{"formula": "FeTi2La3O9", "sg": "No. 123", "xc": "PBEsol", "electronic density of states near the Fermi level (within about 0.4 eV) [states/eV per atom]": 0.414, "spin polarization near the Fermi level [%]": -24.05}
{"formula": "NiLiP", "sg": "No. 62", "xc": "PET-OMat-S (machine-learned potential)", "E_form [eV/atom]": -0.7}
{"formula": "Sr3SiS", "sg": "No. 156", "case": "at a pressure of 2 GPa", "xc": "PBEsol", "average volume per atom [Å3/atom]": 30}
{"formula": "KH2PO3Te", "sg": "Cm", "case": "+2.4% uniaxial strain along [010]", "xc": "HSE06@PBE", "calculated minimum direct energy gap [eV]": 4.141}
{"formula": "ferrous telluride (FeTe)", "case": "sheet", "xc": "PBEsol", "WF [eV]": 4.2}
{"formula": "SnGeSiN4", "sg": "Pm", "xc": "PET-OMAD-S+D3(BJ) (machine-learned potential)", "modulus of rigidity (Hill average) [GPa]": 65.52, "Hill Young's modulus EH [GPa]": 172.5}
{"formula": "Ti2SnBa3O9", "sg": "No. 123", "case": "at a pressure of 16 GPa", "xc": "PBE", "average volume per atom [Å3/atom]": 12}
{"formula": "AlGa2In3N6", "sg": "No. 8", "case": "[001] axis strained uniaxially by -1%", "xc": "GFN1-xTB (tight binding)", "E_strained − E_unstrained [meV per atom]": 0.398, "uniaxial stress (tension positive) [GPa]": -0.843}